First-principles data

orthorhombic CrCu3 (Pmmn, no. 59), ε_biax = +2% in the (001) plane, all other strains zero / GGA-PBEsol / DOS within ~0.2 eV of EF: 0.551 states/eV per atom / highest spin moment of any atom: 2.983 μB / mean biaxial stress (tension positive): 5.928 GPa
trigonal Ti2NbS3Te3 (P3m1, no. 156) / SOGGA (remark: doubtful) / DOS within ~0.2 eV of EF: 0.665 states/eV per atom
Ca2IrNi3P4 (P-4m2), at 4 GPa / r²SCAN+SOC / DOS within ~0.2 eV of EF: 0.503 states/eV per atom
monoclinic Ru2CuAl6 (C2/m, no. 12), under an applied pressure of 10 GPa / SCAN / DOS within ~0.2 eV of EF: 0.179 states/eV per atom
tetragonal Ce2Ir3PdSi4 (P-4m2, no. 115), under an applied pressure of 10 GPa / HSE12 / DOS within ~0.2 eV of EF: 0.353 states/eV per atom / spin polarization ratio near the Fermi energy: 0.20 % / highest spin moment of any atom: 0.941 μB
orthorhombic TaWRuNi5 (Amm2, no. 38) / OFR2 / DOS within ~0.2 eV of EF: 0.659 states/eV per atom
orthorhombic RhNiAgIn3 (Amm2, no. 38), (001)-plane biaxial strain: -1% / BEEF-vdW / DOS within ~0.2 eV of EF: 0.467 states/eV per atom / mean biaxial stress (tension positive): -1.599 GPa
monoclinic AlTa3C4 (C2/m, no. 12), in the unit cell of ZrTa3C4 / rev-vdW-DF2 / DOS within ~0.2 eV of EF: 0.259 states/eV per atom
trigonal WPt2S4Se2 (P3m1, no. 156) / MS-PBEl / DOS within ~0.2 eV of EF: 0.116 states/eV per atom
tetragonal VNbWRu3 (P4mm, no. 99) / GGA-PBEsol / DOS within ~0.2 eV of EF: 0.976 states/eV per atom
tetragonal La6FeCoSn2 (I4mm, no. 107), uniaxial strain ε = -2% along [100] / GGA-PBEsol / DOS within ~0.2 eV of EF: 0.672 states/eV per atom / strain energy Es: 3.113 meV/atom / uniaxial stress (+ tensile, − compressive): -1.738 GPa
tetragonal Au2MgZn (P4/mmm, no. 123), in the unit cell of Au2AgZn / r2SCAN meta-GGA / DOS within ~0.2 eV of EF: 0.240 states/eV per atom / average Fermi velocity: 11.18 10⁵ m/s
tetragonal Fe3TlCd2 (P4/mmm, no. 123) / DFT-LDA / DOS within ~0.2 eV of EF: 0.984 states/eV per atom / spin polarization ratio near the Fermi energy: -58.14 % / GH: 39.71 GPa / Young's modulus (Voigt–Reuss–Hill average): 107.4 GPa / second-order elastic constant C11: 192.5 GPa / second-order elastic constant C12: 69.13 GPa
hexagonal Lu3NiAl3Ge2 (P-62m, no. 189) / GGA-PBEsol / DOS within ~0.2 eV of EF: 0.449 states/eV per atom
tetragonal WIr2Co (P4/mmm, no. 123) / r2SCAN meta-GGA / DOS within ~0.2 eV of EF: 0.797 states/eV per atom / average Fermi velocity: 3.529 10⁵ m/s / relative energy vs. the Cmcm polymorph: 78.12 meV/atom
orthorhombic AuAgPdSn (Ama2, no. 40), in the unit cell of AuCuPdSn / TM / DOS within ~0.2 eV of EF: 0.356 states/eV per atom